Calculated properties

compound & space group & system & method & remark & magnetic moment per atom [μB per atom] \\
\hline
CuCo₂Ru & No. 119 & - & rMS-RPBEl & - & 1.32 \\
HoFe3B2 & P6/mmm & - & HSE06 & - & 1.69 \\
ordered MnAl₁.₅Ga₁.₅ & No. 21 & - & PBEsol & - & 0.46 \\
Pd₅Fe₄ & No. 139 & - & MS1 & - & 1.61 \\
Fe11Si & Cmmm & (010) surface, 5.9 Å film & PBEsol & - & 2.12 \\
Tl₃Sm & No. 221 & - & PBEsol & - & 1.51 \\
(112̄0) VInMgCl₆ surface & No. 149 & 9.5 Å slab & r2SCAN & - & 0.22 \\
AlCoMn₂Sc₂ & No. 12 & - & mBEEF & - & 0.79 \\
Co₂FeHf₆N₆ & No. 69 & - & PBEsol & - & 0.08 \\
(112̄0) CrMgRbBr₆ surface & No. 149 & 6.6 Å slab & r2SCAN+rVV10 & - & 0.33 \\
NiPdFe₂ & No. 139 & - & PBEsol & - & 1.61 \\
(1 0 0) Sn₂Fe₄U surface & No. 136 & 10.6 Å slab & LDA & - & 0.56 \\
Ni₅Rh₄ & No. 139 & - & HSE06 & doubtful: the run may have ended in a false, metastable or unconverged electronic or spin state & 1.00 \\
(1 0 0) RuRb₂Cl₅Br surface & No. 107 & 14.1 Å slab & PBEsol & - & 0.22 \\
Hf₂VSe₄S₂ & No. 12 & - & r2SCAN+rVV10 & - & 0.12 \\
GaFeGe & No. 70 & - & HSE12s & - & 0.74 \\